## NiAg₂Cu₄ (I4mm)
DFT (LDA) results
density of states within about 0.2 eV of the Fermi level: 0.365 states/eV per atom

## CaAu₃Zn₃ (P6₃/m), (0001) facet, 10.5 Å film
hybrid DFT (HSE06) results
remark: doubtful
density of states within about 0.2 eV of the Fermi level: 0.257 states/eV per atom